Crystal & Space group & Case & Method & Remark & Result \\
\hline
AlGeO₃ & #12 & - & r2SCAN & - & crystallographic density Dx 4.62 g cm⁻³; energy relative to competing phases 16 meV per atom; cohesive energy per atom 5.64 eV/atom \\
Al₅As₃Se₃ & #8 & carriers: both & PBEsol, with HSE06's band energies & not converged & full-matrix-element hole mobility along the axis where it is largest 24 cm²/(V s) \\
YBiO₃ & #161 & temperature: 300 & HSE06 & - & κL,c (300 K, BTE, HSE06) 3.98 W/m·K \\
Ba2Ta2O7 & Cmcm & - & r2SCAN+rVV10 & - & modulus of rigidity (G) 70 GPa; Young's modulus (Y) 174 GPa \\
Zr₈C₄O₃ & #166 & - & r2SCAN & - & formation energy per atom -1.75 eV/atom \\
Li3UO4 & I4/mmm & - & r2SCAN+U & - & bulk elastic modulus 104 GPa \\
ScHf3Zr2 & P-62m & - & r2SCAN & - & bulk elastic modulus 96 GPa \\
Y₂InS & #194 & - & r2SCAN & - & mean atomic volume 25.2 Å^3/atom \\